Calculated properties

DFT-LDA run on cubic cesium sodium iron chloride finished: magnetic moment per atom = 0.50 μB/atom